Computed values

r2SCAN+rVV10 predicts that a (10-10)-oriented surface of rhombohedral Ti2Pt3Cu3 (R32, rhombohedral) (6.1 Å slab) has a vacuum work function of 4.6 eV.

PET-MAD-S 1.6 (machine-learned potential) gives tetragonal Mg4Pd5Au (P4/mmm, tetragonal) (remark: doubtful: the cell is unstable against strain in DFT) a bulk elastic modulus of 99 GPa.

DFT (PBEsol) predicts that a Sn(Tl) center (site 2 of 2) in rhombohedral CoTl2GeO6 (R3, rhombohedral) (1 in every 8 substituted) has a substitution energy of -2.1 eV.

r2SCAN+rVV10 predicts that a (100)-oriented surface of tetragonal ordered CdS0.2Se0.8 (I-4m2, tetragonal) (4.3 Å slab) has an electron affinity (EA) of 3.7 eV.

PET-MAD-S 1.6 (machine-learned potential) predicts that Al substituting for Ga in Ba2Au6ZnGa (R-3m) (1 in 4) has a substitution energy of -0.4 eV.

HSE06+D3 predicts that an isolated sheet of monoclinic InGa5Se5S (Cm, monoclinic) (layer count 2) (remark: doubtful) has an ionisation energy of 6.0 eV.

DFT (r2SCAN) predicts that orthorhombic TiCu5Ag3 (Imm2, orthorhombic) has a mean bond length at the Ag site for 12-fold coordination of 2.755 Å.

DFT (r2SCAN) predicts that a neutral Va(V) center in cubic ZrV4Mo (F-43m, cubic) (24 atoms per supercell) has a largest host-atom relaxation distance of 0.176 Å.

r2SCAN+SOC predicts that a neutral Va(Ta) center (next to 5 Si, 4 Ta and 6 Ti) in orthorhombic Ti5Ta5Si6 (Amm2, orthorhombic) (32 atoms per supercell) has a density of states N(E) averaged over approximately EF ± 0.4 eV of 0.628 states/eV per atom.

hybrid DFT (HSE06) predicts that a neutral H(i) center in orthorhombic ordered AgSn0.5Ge0.5Te2 (Fmm2, orthorhombic) (supercell size: 32 atoms, reference: pure elements) (remark: doubtful: it includes the strain energy of another functional's geometry) has a formation energy E_f of 1.0 eV.

hybrid DFT (HSE06) gives a (101)-oriented surface of tetragonal Sc3Ru2Au (P4/mmm, tetragonal) (12.3 Å slab) a density of states N(E) averaged over approximately EF ± 0.2 eV of 0.387 states/eV per atom.

DFT (r2SCAN) predicts that a (11-20)-oriented surface of hexagonal Ti2PdN (P63/mmc, hexagonal) (5.9 Å slab) has a nearest-neighbor distance averaged over all atoms of 2.151 Å, a slab thickness between the outermost nuclei of 4.380 Å and a smallest interatomic separation of 1.914 Å.

MACE-MPA-0 (machine-learned potential) predicts that monoclinic Hf4Zr2C3O2 (C2, monoclinic) has a polycrystalline shear wave velocity of 3.084 km s⁻¹ and a Debye characteristic temperature from elastic data of 430.4 K.

MACE-MPA-0 (machine-learned potential) gives orthorhombic Ti4Fe2Ir4Pd2ZnGa3 (Fmm2, orthorhombic) a polycrystalline shear wave velocity of 2.195 km s⁻¹ and a Debye characteristic temperature from elastic data of 304.2 K.

SevenNet-l3i5 (machine-learned potential) gives a Mg(Pd) center in cubic PdAl (P213, cubic) (1 in every 16 substituted) a substitution energy of 1.5 eV.

hybrid DFT (HSE06) gives a thin (100)-oriented layer of Co3PtPd2 (~11 Å thick, indexed on the ordered crystal's axes, outermost Pd replaced by Cu) a theoretical Eg of 0.0 eV.

DFT (PBEsol) predicts that a (11-20)-oriented surface of rhombohedral Al4NP3 (R3m, rhombohedral) (5.5 Å slab) has a nearest-neighbor distance averaged over all atoms of 2.151 Å, a slab thickness between the outermost nuclei of 4.370 Å and a smallest interatomic separation of 1.813 Å.

DFT (PBEsol) predicts that orthorhombic SrPdNiAl5 (Imm2, orthorhombic) has a V/N of 18 Å^3/atom.

hybrid DFT (HSE06) predicts that orthorhombic Al5AsTe2Se2 (Immm, orthorhombic) has a V/N of 22 Å^3/atom.

DFT (r2SCAN) gives a (0001)-oriented surface of trigonal Ba2Ca7 (P-31m, trigonal) (9.7 Å slab) a density of states N(E) averaged over approximately EF ± 0.2 eV of 1.714 states/eV per atom.

DFT-LDA gives an Ag(Ge) center (site 3 of 3) in triclinic CaGe2O5 (1 in every 8 substituted) a total magnetic moment per cell of 1 μB and a maximum atom-resolved spin moment of 0.644 μB.

HISS gives hexagonal Cr4ZnC2P (P-6m2, hexagonal) a theoretical Eg of 0.0 eV.

AM05 predicts that a neutral Va(As) center (next to 4 Ga) in monoclinic InGa2AsSb2 (Pm, monoclinic) (supercell size: 24 atoms, reference: pure elements) (remark: doubtful: it includes the strain energy of another functional's geometry) has a formation energy E_f of 2.5 eV.

PET-MAD-S 1.6 (machine-learned potential) gives orthorhombic Ti3Ta2NbGeSi2 (Amm2, orthorhombic) a GH of 88.21 GPa, a Hill Young's modulus EH of 224.1 GPa, a maximum zone-centre vibrational frequency of the computational cell of 416.4 cm-1, a ΔH_mix relative to Ti3Nb3GeSi2 (P-62m) and Ti3Ta3GeSi2 (P-62m) of 1.438 meV/atom, a ν (Hill average) of 0.270 and a polycrystalline longitudinal sound velocity of 5.765 km s⁻¹.